DFT results

HSE06 gives a Si vacancy close to the SiO2/strained Si0.75Ge0.25(001) interface (in-plane lattice constant of Si) (0.9 Å deep in Si0.75Ge0.25 from interface 1, site coordinated by 2 O and 2 Si) (remark: one site in one model; one charge is only metastable; the defect moves or rebonds away from this site; includes a wider rearrangement of the stack; its rebonding leaves an atom further out short of a bond; this method missed its lab check; includes rebonding) a vertical level above valence band of Si0.75Ge0.25 (charge -2 to -1) of 0.35 eV, a relaxation energy after the vertical transition (charge -2 to -1) of 0.71 eV and a mass-weighted displacement ΔQ between the charge states (-1/-2) of 29.1 amu^½ Å.